{"compound": "MgSbSe2I", "space_group": "C2/m", "system": "(100) facet, film 19.8 angstroms in thickness", "method": "r2SCAN", "theoretical smallest direct gap [eV]": 1.205}
{"compound": "Ga2ZnCuLa", "space_group": "I-4m2", "system": "nickel atom occupying a copper lattice site (Ni_Cu), 1 in every 5 substituted", "method": "PET-OMat-S (machine-learned potential)", "substitution energy [eV]": -0.1}
{"compound": "CaMg3Nb2N6", "space_group": "P1", "method": "TPSS", "mean electron mass [electron masses]": 0.62}
{"compound": "AlCu2BS4", "space_group": "I-4", "system": "(100) facet, film 5.1 angstroms in thickness", "method": "HSE06", "remark": "doubtful: the cells may differ in a second way, such as a distortion that only some of them made, so their differences needn't come from the stated change", "surface energy [J/m²]": 0.8}
{"compound": "MgY4Rh5", "space_group": "P4/mmm", "system": "neutral Y vacancy (14-fold site), 40-atom cell", "method": "r2SCAN", "density of states within about 0.4 eV of the Fermi level [states/eV per atom]": 0.432}
{"compound": "NbMnRu2", "space_group": "P4/mmm", "system": "neutral Ru-on-Nb antisite, 32-atom cell", "method": "r2SCAN", "mean outward shift of the defect site's first shell of neighbours [Å]": 0.014, "largest shift of a host atom [Å]": 0.053}
{"compound": "In2AsSb", "space_group": "I-42d", "method": "r2SCAN", "volume [Å³ per atom]": 32}
{"compound": "TaPt2SSe5", "space_group": "P3m1", "method": "rev-vdW-DF2", "density of states within about 0.4 eV of the Fermi level [states/eV per atom]": 0.281}